First-principles data

According to transition-state theory on HSE06//r2SCAN+rVV10 with r2SCAN+rVV10's prefactor, an isolated Ni adatom on F-passivated Si(111) with one F per top-layer Si atom (remark: the same calculation in r2SCAN+rVV10 missed its lab check on barriers; it lies within the top layers, so is no ordinary adatom; the saddle lies beneath the surface; an idealized termination) has a single-path hopping rate in the most favorable direction at 25 °C of 4.6e+08 s⁻¹, a single-path hopping rate in the most favorable direction at 100 °C of 2.9e+09 s⁻¹, a single-path hopping rate in the most favorable direction at 250 °C of 2.5e+10 s⁻¹ and a single-path hopping rate in the most favorable direction at 400 °C of 8.1e+10 s⁻¹.
At the transition-state theory on RPBE with PBEsol's prefactor level, a single Pd adatom on Rh(111) (remark: the same calculation in r2SCAN+rVV10 missed its lab check on barriers) shows a single-path hopping rate in the most favorable direction at 25 °C of 2.3e+10 s⁻¹ and a single-path hopping rate in the most favorable direction at 100 °C of 5.4e+10 s⁻¹.
At the transition-state theory on r2SCAN+rVV10 level, a lone Pt atom adsorbed on Mo(110) with both in-plane lattice constants expanded by 1.5% (remark: not checked against measurements) shows a single-path hopping rate in the most favorable direction at 25 °C of 220 s⁻¹, a single-path hopping rate in the most favorable direction at 100 °C of 19000 s⁻¹, a single-path hopping rate in the most favorable direction at 250 °C of 3e+06 s⁻¹ and a single-path hopping rate in the most favorable direction at 400 °C of 5.1e+07 s⁻¹.
At the transition-state theory on PBEsol with r2SCAN+rVV10's prefactor level, Re_1 on Ir(100) (remark: the same calculation in r2SCAN+rVV10 missed its lab check on barriers) shows a single-path hopping rate in the most favorable direction at 25 °C of 6.4e-16 s⁻¹, a single-path hopping rate in the most favorable direction at 100 °C of 2.3e-10 s⁻¹, a single-path hopping rate in the most favorable direction at 250 °C of 0.00049 s⁻¹ and a single-path hopping rate in the most favorable direction at 400 °C of 1.6 s⁻¹.
At the transition-state theory on rev-vdW-DF2 level, a lone N ad-atom directly on RuO2(110), with no layer in between (remark: the same calculation in r2SCAN+rVV10 missed its lab check on barriers; the search for paths was incomplete; the adatom is metastable, as it's lower once it enters or rearranges the surface; a saddle lies slightly off the traced path; the prefactor is assumed, and may be tenfold off) shows a single-path hopping rate in the most favorable direction at 25 °C of 4.5e-09 s⁻¹, a single-path hopping rate in the most favorable direction at 100 °C of 7.4e-05 s⁻¹, a single-path hopping rate in the most favorable direction at 250 °C of 4.8 s⁻¹ and a single-path hopping rate in the most favorable direction at 400 °C of 2200 s⁻¹.
According to transition-state theory on rev-vdW-DF2 with r2SCAN+rVV10's prefactor, a lone Pt adatom on biaxially stretched graphene (1.5% tensile strain) (remark: the same calculation in r2SCAN+rVV10 missed its lab check on barriers) has a single-path hopping rate in the most favorable direction at 25 °C of 5.2e+09 s⁻¹, a single-path hopping rate in the most favorable direction at 100 °C of 1.7e+10 s⁻¹ and a single-path hopping rate in the most favorable direction at 250 °C of 6.8e+10 s⁻¹.
At the transition-state theory on RPBE with PBEsol's prefactor level, H_1 on Ru(10-10) (remark: the same calculation in r2SCAN+rVV10 missed its lab check on barriers; the program warned about an electronic state; the slab's magnetism may be an artefact; only a scale, as the barrier is under 3 kT) shows a single-path hopping rate in the most favorable direction at 250 °C of 8.3e+11 s⁻¹ and a single-path hopping rate in the most favorable direction at 400 °C of 1.6e+12 s⁻¹.
According to transition-state theory on PBEsol with r2SCAN+rVV10's prefactor, Pd_1 on Au(100) (remark: the same calculation in r2SCAN+rVV10 missed its lab check on barriers) has a single-path hopping rate in the most favorable direction at 25 °C of 3.5e-05 s⁻¹, a single-path hopping rate in the most favorable direction at 100 °C of 0.088 s⁻¹, a single-path hopping rate in the most favorable direction at 250 °C of 680 s⁻¹ and a single-path hopping rate in the most favorable direction at 400 °C of 96000 s⁻¹.
At the transition-state theory on r2SCAN+rVV10 level, a lone Ni atom adsorbed on Al(111) with both in-plane lattice constants expanded by 1.5% (remark: not checked against measurements; only a scale, as the barrier is under 3 kT) shows a single-path hopping rate in the most favorable direction at 100 °C of 2e+11 s⁻¹, a single-path hopping rate in the most favorable direction at 250 °C of 4.4e+11 s⁻¹ and a single-path hopping rate in the most favorable direction at 400 °C of 7e+11 s⁻¹.
According to transition-state theory on r2SCAN+rVV10, an isolated manganese adatom supported on monolayer hexagonal BN (remark: this method missed its lab check on barriers; the search for paths was incomplete; the prefactor is assumed, and may be tenfold off; only a scale, as the barrier is under 3 kT) has a single-path hopping rate in the most favorable direction at 25 °C of 5.7e+12 s⁻¹, a single-path hopping rate in the most favorable direction at 100 °C of 7.3e+12 s⁻¹, a single-path hopping rate in the most favorable direction at 250 °C of 1e+13 s⁻¹ and a single-path hopping rate in the most favorable direction at 400 °C of 1.4e+13 s⁻¹.
At the transition-state theory on r2SCAN+rVV10 with rev-vdW-DF2's prefactor level, a single Hf adatom on bare TiN(111), ending in Ti (remark: this method missed its lab check on barriers; the search for paths was incomplete; a saddle lies slightly off the traced path; the program warned about an electronic state; the slab's magnetism may be an artefact) shows a single-path hopping rate in the most favorable direction at 25 °C of 7e+08 s⁻¹, a single-path hopping rate in the most favorable direction at 100 °C of 3.1e+09 s⁻¹, a single-path hopping rate in the most favorable direction at 250 °C of 1.7e+10 s⁻¹ and a single-path hopping rate in the most favorable direction at 400 °C of 4.3e+10 s⁻¹.
According to transition-state theory on rev-vdW-DF2 with r2SCAN+rVV10's prefactor, a single Ti adatom on bare CoSi2(111), ending in a Si-Co-Si trilayer (remark: the same calculation in r2SCAN+rVV10 missed its lab check on barriers) has a single-path hopping rate in the most favorable direction at 25 °C of 8.1e-14 s⁻¹, a single-path hopping rate in the most favorable direction at 100 °C of 1.3e-08 s⁻¹, a single-path hopping rate in the most favorable direction at 250 °C of 0.012 s⁻¹ and a single-path hopping rate in the most favorable direction at 400 °C of 23 s⁻¹.
At the transition-state theory on r2SCAN+rVV10 level, one Mo atom coadsorbed with 0.25 monolayer of Cl on Pt(111) (remark: not checked against measurements; it has partly or wholly broken a bond of the surface; the program warned about an electronic state; the slab's magnetism may be an artefact; the clean slab's structure differs between functionals; the added element's arrangement is assumed; the prefactor is assumed, and may be tenfold off) shows a single-path hopping rate in the most favorable direction at 25 °C of 320000 s⁻¹, a single-path hopping rate in the most favorable direction at 100 °C of 1.2e+07 s⁻¹, a single-path hopping rate in the most favorable direction at 250 °C of 7.7e+08 s⁻¹ and a single-path hopping rate in the most favorable direction at 400 °C of 8.3e+09 s⁻¹.
According to transition-state theory on r2SCAN+rVV10, an isolated Y adatom on single-layer MoTe2 (remark: this method missed its lab check on barriers) has a single-path hopping rate in the most favorable direction at 25 °C of 460000 s⁻¹, a single-path hopping rate in the most favorable direction at 100 °C of 1e+07 s⁻¹, a single-path hopping rate in the most favorable direction at 250 °C of 3.7e+08 s⁻¹ and a single-path hopping rate in the most favorable direction at 400 °C of 2.6e+09 s⁻¹.
At the transition-state theory on RPBE with r2SCAN+rVV10's prefactor level, a single W adatom on the Cu(111) surface whose outermost layer is one-quarter Bi (remark: not checked against measurements; the adatom is metastable, as it's lower once it enters or rearranges the surface; functionals disagree on its spin; the added element's arrangement is assumed) shows a single-path hopping rate in the most favorable direction at 25 °C of 19 s⁻¹, a single-path hopping rate in the most favorable direction at 100 °C of 3400 s⁻¹, a single-path hopping rate in the most favorable direction at 250 °C of 1.3e+06 s⁻¹ and a single-path hopping rate in the most favorable direction at 400 °C of 3.4e+07 s⁻¹.
According to transition-state theory on PBEsol with r2SCAN+rVV10's prefactor, a single Ge adatom on Ta(100) (remark: the same calculation in r2SCAN+rVV10 missed its lab check on barriers) has a single-path hopping rate in the most favorable direction at 25 °C of 4.4e-23 s⁻¹, a single-path hopping rate in the most favorable direction at 100 °C of 4.9e-16 s⁻¹, a single-path hopping rate in the most favorable direction at 250 °C of 5.2e-08 s⁻¹ and a single-path hopping rate in the most favorable direction at 400 °C of 0.0015 s⁻¹.
At the transition-state theory on r2SCAN+rVV10 level, a lone Mg ad-atom directly on NiAl(110), with no layer in between (remark: this method missed its lab check on barriers) shows a single-path hopping rate in the most favorable direction at 25 °C of 7.7e+07 s⁻¹, a single-path hopping rate in the most favorable direction at 100 °C of 8.4e+08 s⁻¹, a single-path hopping rate in the most favorable direction at 250 °C of 1.3e+10 s⁻¹ and a single-path hopping rate in the most favorable direction at 400 °C of 5.8e+10 s⁻¹.
At the transition-state theory on PBEsol with r2SCAN+rVV10's prefactor level, a single Si adatom on monolayer 1T-PtS2 (remark: the same calculation in r2SCAN+rVV10 missed its lab check on barriers) shows a single-path hopping rate in the most favorable direction at 25 °C of 7.9e+07 s⁻¹, a single-path hopping rate in the most favorable direction at 100 °C of 7e+08 s⁻¹, a single-path hopping rate in the most favorable direction at 250 °C of 8.6e+09 s⁻¹ and a single-path hopping rate in the most favorable direction at 400 °C of 3.5e+10 s⁻¹.
At the transition-state theory on r2SCAN+rVV10 level, an isolated C adatom on single-layer WS2 (remark: this method missed its lab check on barriers; assumes that the spin changes freely along the path) shows a single-path hopping rate in the most favorable direction at 25 °C of 0.47 s⁻¹, a single-path hopping rate in the most favorable direction at 100 °C of 170 s⁻¹, a single-path hopping rate in the most favorable direction at 250 °C of 140000 s⁻¹ and a single-path hopping rate in the most favorable direction at 400 °C of 5.8e+06 s⁻¹.
At the transition-state theory on RPBE with rev-vdW-DF2's prefactor level, a lone N ad-atom directly on RuAl(110), with no layer in between (remark: the same calculation in r2SCAN+rVV10 missed its lab check on barriers) shows a single-path hopping rate in the most favorable direction at 25 °C of 8.7e-07 s⁻¹, a single-path hopping rate in the most favorable direction at 100 °C of 0.0057 s⁻¹, a single-path hopping rate in the most favorable direction at 250 °C of 130 s⁻¹ and a single-path hopping rate in the most favorable direction at 400 °C of 33000 s⁻¹.
At the transition-state theory on r2SCAN+rVV10 with rev-vdW-DF2's prefactor level, an isolated O adatom on clean β-Mo2N(001) (remark: this method missed its lab check on barriers; the slab's magnetism may be an artefact) shows a single-path hopping rate in the most favorable direction at 25 °C of 1.3e+07 s⁻¹, a single-path hopping rate in the most favorable direction at 100 °C of 1.9e+08 s⁻¹, a single-path hopping rate in the most favorable direction at 250 °C of 3.9e+09 s⁻¹ and a single-path hopping rate in the most favorable direction at 400 °C of 2.1e+10 s⁻¹.
At the transition-state theory on rev-vdW-DF2 with r2SCAN+rVV10's prefactor level, a lone C adatom on the bare (010) face of NiSi (space group No. 62 in the Pnma setting, b shortest) (remark: the same calculation in r2SCAN+rVV10 missed its lab check on barriers; probably depends on the cell's size; the thin slab distorts; the surface is metastable, as it has a lower form) shows a single-path hopping rate in the most favorable direction at 25 °C of 1.2e-05 s⁻¹, a single-path hopping rate in the most favorable direction at 100 °C of 0.055 s⁻¹, a single-path hopping rate in the most favorable direction at 250 °C of 800 s⁻¹ and a single-path hopping rate in the most favorable direction at 400 °C of 170000 s⁻¹.
According to transition-state theory on rev-vdW-DF2 with r2SCAN+rVV10's prefactor, an isolated Ga adatom on single-layer MoS2 (remark: the same calculation in r2SCAN+rVV10 missed its lab check on barriers; the program warned about an electronic state; only a scale, as the barrier is under 3 kT) has a single-path hopping rate in the most favorable direction at 250 °C of 5e+11 s⁻¹ and a single-path hopping rate in the most favorable direction at 400 °C of 8.6e+11 s⁻¹.
According to transition-state theory on r2SCAN+rVV10, a lone Ge ad-atom directly on AlN(10-10), with no layer in between (remark: this method missed its lab check on barriers; assumes that the spin changes freely along the path) has a single-path hopping rate in the most favorable direction at 25 °C of 5.8e+09 s⁻¹, a single-path hopping rate in the most favorable direction at 100 °C of 2e+10 s⁻¹ and a single-path hopping rate in the most favorable direction at 250 °C of 8.1e+10 s⁻¹.
At the transition-state theory on RPBE with r2SCAN+rVV10's prefactor level, F_1 on Ag(100) (remark: the same calculation in r2SCAN+rVV10 missed its lab check on barriers; only a scale, as the barrier is under 3 kT) shows a single-path hopping rate in the most favorable direction at 25 °C of 1.1e+11 s⁻¹, a single-path hopping rate in the most favorable direction at 100 °C of 1.9e+11 s⁻¹, a single-path hopping rate in the most favorable direction at 250 °C of 3.6e+11 s⁻¹ and a single-path hopping rate in the most favorable direction at 400 °C of 5.1e+11 s⁻¹.
According to transition-state theory on RPBE with r2SCAN+rVV10's prefactor, B adatom on bare WC(0001), W-terminated (remark: the same calculation in r2SCAN+rVV10 missed its lab check on barriers) has a single-path hopping rate in the most favorable direction at 25 °C of 9.1e+09 s⁻¹, a single-path hopping rate in the most favorable direction at 100 °C of 3.4e+10 s⁻¹, a single-path hopping rate in the most favorable direction at 250 °C of 1.5e+11 s⁻¹ and a single-path hopping rate in the most favorable direction at 400 °C of 3.6e+11 s⁻¹.
According to transition-state theory on RPBE with PBEsol's prefactor, Fe_1 on Pd(100) (remark: the same calculation in r2SCAN+rVV10 missed its lab check on barriers; the slab's magnetism may be an artefact) has a single-path hopping rate in the most favorable direction at 25 °C of 2.9e-05 s⁻¹, a single-path hopping rate in the most favorable direction at 100 °C of 0.081 s⁻¹, a single-path hopping rate in the most favorable direction at 250 °C of 690 s⁻¹ and a single-path hopping rate in the most favorable direction at 400 °C of 100000 s⁻¹.
According to transition-state theory on PBEsol with r2SCAN+rVV10's prefactor, one Ir adatom on monolayer WSe2 stretched biaxially by 3% (remark: the same calculation in r2SCAN+rVV10 missed its lab check on barriers) has a single-path hopping rate in the most favorable direction at 25 °C of 1e-14 s⁻¹, a single-path hopping rate in the most favorable direction at 100 °C of 2.8e-09 s⁻¹, a single-path hopping rate in the most favorable direction at 250 °C of 0.0046 s⁻¹ and a single-path hopping rate in the most favorable direction at 400 °C of 13 s⁻¹.
At the transition-state theory on PBEsol with r2SCAN+rVV10's prefactor level, Si_1 on Zn(0001) (remark: the same calculation in r2SCAN+rVV10 missed its lab check on barriers; only a scale, as the barrier is under 3 kT) shows a single-path hopping rate in the most favorable direction at 400 °C of 4.2e+11 s⁻¹.
At the transition-state theory on PBEsol with r2SCAN+rVV10's prefactor level, a single Al adatom on bare MgO(100) (remark: the same calculation in r2SCAN+rVV10 missed its lab check on barriers) shows a single-path hopping rate in the most favorable direction at 25 °C of 1.9e+06 s⁻¹, a single-path hopping rate in the most favorable direction at 100 °C of 3.6e+07 s⁻¹, a single-path hopping rate in the most favorable direction at 250 °C of 9.8e+08 s⁻¹ and a single-path hopping rate in the most favorable direction at 400 °C of 6.2e+09 s⁻¹.
According to transition-state theory on HSE06//r2SCAN+rVV10 with r2SCAN+rVV10's prefactor, a single Zn adatom on bare Ge(100), with buckled dimers (p(2×2)) (remark: the same calculation in r2SCAN+rVV10 missed its lab check on barriers) has a single-path hopping rate in the most favorable direction at 25 °C of 50000 s⁻¹, a single-path hopping rate in the most favorable direction at 100 °C of 1.9e+06 s⁻¹, a single-path hopping rate in the most favorable direction at 250 °C of 1.2e+08 s⁻¹ and a single-path hopping rate in the most favorable direction at 400 °C of 1.2e+09 s⁻¹.
According to transition-state theory on r2SCAN+rVV10 with PBEsol's prefactor, a single Al adatom on Ti(0001) with both in-plane lattice constants reduced by 3% (remark: not checked against measurements; probably depends on the cell's size; the clean slab's structure differs between functionals; only a scale, as the barrier is under 3 kT) has a single-path hopping rate in the most favorable direction at 400 °C of 3e+11 s⁻¹.